| Compound | Space group | Theory | Effective density of valence states at 300 K [per cm³] | Distance to the next valence band of its spin [eV] | Distance to the valence top of the other spin [eV] |
|---|---|---|---|---|---|
| MgO20P4V4 | P1, no. 1 | r2SCAN+U | 4.2e+20 | 0.58 | 1.61 |